Computed values

Formula & Symmetry & Case & Functional & Theoretical band gap [eV] \\
\hline
Ag5PS4I2 & Amm2 & - & PBE & 1.0 \\
LiBGeO4 & I-4 & +4.5% shear strain between [110] and [001] & HSE06@PBE & 6.4 \\
monoclinic TaLaBa$_2$O$_6$ & C2/m & - & PBEsol & 3.5 \\
SrCdZnAs2 & P3m1 & - & r2SCAN+D4 & 0.5 \\